Within r2SCAN, Ag1 Au1 Ba1 S2 [Cmme, No. 67] is found to have a nearest-neighbour bond length d(Au–S) of 2.34 Å, a nearest-neighbour bond length d(Ag–S) of 2.74 Å and a nearest-neighbour bond length d(Ba–S) of 3.20 Å. K3 Nd3 Pa1 S8 [R-3m, No. 166] was studied in r2SCAN+rVV10, where its nearest-neighbour bond length d(Pa–S) equals 2.75 Å, its nearest-neighbour bond length d(Nd–S) equals 2.85 Å and its nearest-neighbour bond length d(K–S) equals 3.21 Å. Rb4Ac3PuO8 [R-3m] was studied in r2SCAN, where its nearest-neighbour bond length d(Pu–O) equals 2.44 Å, its nearest-neighbour bond length d(Ac–O) equals 2.52 Å and its nearest-neighbour bond length d(Rb–O) equals 3.00 Å. Bi1 Mg14 Zn1 [Amm2, No. 38] was studied in r2SCAN, where its nearest-neighbour bond length d(Mg–Zn) equals 3.07 Å, its minimum Mg–Mg interatomic distance equals 3.11 Å and its nearest-neighbour bond length d(Mg–Bi) equals 3.14 Å. C10H10CdCl2N2S2 [Fdd2, No. 43] was studied in r2SCAN+rVV10, where its nearest-neighbour bond length d(N–H) equals 1.03 Å, its nearest-neighbour bond length d(H–C) equals 1.08 Å, its nearest-neighbour bond length d(N–C) equals 1.35 Å, its nearest-neighbour bond length d(C–S) equals 1.72 Å, its nearest-neighbour bond length d(H–Cl) equals 2.20 Å and its nearest-neighbour bond length d(Cd–Cl) equals 2.50 Å. Within r2SCAN, Au1 Cu4 Ti1 [F-43m, No. 216] is found to have a minimum Cu–Cu interatomic distance of 2.40 Å, a nearest-neighbour bond length d(Cu–Au) of 2.82 Å and a nearest-neighbour bond length d(Ti–Cu) of 2.82 Å. Within r2SCAN+rVV10, Br3 In1 K1 Li1 [P21/m, No. 11] is found to have a nearest-neighbour bond length d(Li–Br) of 2.47 Å, a nearest-neighbour bond length d(In–Br) of 2.93 Å and a nearest-neighbour bond length d(K–Br) of 3.23 Å. Within r2SCAN+U, Fe3 Mn1 O16 P4 [Pmn21, No. 31] is found to have a nearest-neighbour bond length d(P–O) of 1.51 Å, a nearest-neighbour bond length d(Mn–O) of 1.86 Å and a nearest-neighbour bond length d(Fe–O) of 1.92 Å. Br8 Co1 Fe2 [C2/m, No. 12] was studied in r2SCAN+U+rVV10, where its nearest-neighbour bond length d(Fe–Br) equals 2.29 Å and its nearest-neighbour bond length d(Co–Br) equals 2.59 Å. Within r2SCAN+rVV10, C8H20ClLiO8 [C2/c, No. 15] is found to have a nearest-neighbour bond length d(H–C) of 1.09 Å, a nearest-neighbour bond length d(C–O) of 1.42 Å, a nearest-neighbour bond length d(O–Cl) of 1.44 Å and a nearest-neighbour bond length d(Li–O) of 2.03 Å. RbNbH2Cl8 [P-1] was studied in r2SCAN+rVV10, where its nearest-neighbour bond length d(H–Cl) equals 1.31 Å, its nearest-neighbour bond length d(Nb–Cl) equals 2.36 Å and its nearest-neighbour bond length d(Rb–Cl) equals 3.30 Å. Within r2SCAN, O14 P5 Tm1 [C2/c, No. 15] is found to have a nearest-neighbour bond length d(P–O) of 1.46 Å and a nearest-neighbour bond length d(Tm–O) of 2.23 Å. Co1 Fe4 Ir7 [P-3m1, No. 164] was studied in r2SCAN, where its nearest-neighbour bond length d(Co–Ir) equals 2.60 Å and its nearest-neighbour bond length d(Fe–Ir) equals 2.61 Å. Within r2SCAN, Dy2Rh3Sn5 [Cmc21] is found to have a nearest-neighbour bond length d(Rh–Sn) of 2.61 Å, a nearest-neighbour bond length d(Dy–Rh) of 2.83 Å and a nearest-neighbour bond length d(Dy–Sn) of 3.13 Å. Within r2SCAN, Pt1 Y2 Zn1 [Amm2, No. 38] is found to have a nearest-neighbour bond length d(Pt–Zn) of 2.73 Å, a nearest-neighbour bond length d(Y–Pt) of 2.97 Å and a nearest-neighbour bond length d(Y–Zn) of 2.99 Å. Au3 Ba1 [Pmmm, No. 47] was studied in r2SCAN, where its minimum Au–Au interatomic distance equals 2.67 Å and its nearest-neighbour bond length d(Ba–Au) equals 3.44 Å. Na1 O4 Si1 Yb1 [Pnma, No. 62] was studied in r2SCAN, where its nearest-neighbour bond length d(Si–O) equals 1.61 Å, its nearest-neighbour bond length d(Yb–O) equals 2.17 Å and its nearest-neighbour bond length d(Na–O) equals 2.37 Å. Br2 Cd1 Cs2 F2 [I4/mmm, No. 139] was studied in r2SCAN+rVV10, where its nearest-neighbour bond length d(Cd–F) equals 2.41 Å, its nearest-neighbour bond length d(Cd–Br) equals 2.66 Å and its nearest-neighbour bond length d(Cs–F) equals 3.10 Å. Within r2SCAN, Cr2 Mn10 Y1 [Cmcm, No. 63] is found to have a minimum Mn–Mn interatomic distance of 2.54 Å, a nearest-neighbour bond length d(Cr–Mn) of 2.58 Å and a nearest-neighbour bond length d(Y–Mn) of 3.11 Å. Within r2SCAN, Ca2 Ni1 Rh2 [Immm, No. 71] is found to have a nearest-neighbour bond length d(Ni–Rh) of 2.50 Å and a nearest-neighbour bond length d(Ca–Rh) of 2.99 Å. Within r2SCAN, Ag2 Ge1 O4 Sr1 [I222, No. 23] is found to have a nearest-neighbour bond length d(Ge–O) of 1.77 Å, a nearest-neighbour bond length d(Ag–O) of 2.26 Å and a nearest-neighbour bond length d(Sr–O) of 2.63 Å. Ca2ScAlS5 [Cmc21] was studied in r2SCAN, where its nearest-neighbour bond length d(Al–S) equals 2.19 Å, its nearest-neighbour bond length d(Sc–S) equals 2.48 Å and its nearest-neighbour bond length d(Ca–S) equals 2.83 Å. SrPd2 [P63/mmc] was studied in r2SCAN, where its minimum Pd–Pd interatomic distance equals 2.76 Å and its nearest-neighbour bond length d(Sr–Pd) equals 3.24 Å. Within r2SCAN, Au1 O1 Sc4 Sn1 [Cmcm, No. 63] is found to have a nearest-neighbour bond length d(Sc–O) of 2.15 Å, a nearest-neighbour bond length d(Sc–Au) of 2.74 Å and a nearest-neighbour bond length d(Sc–Sn) of 2.91 Å.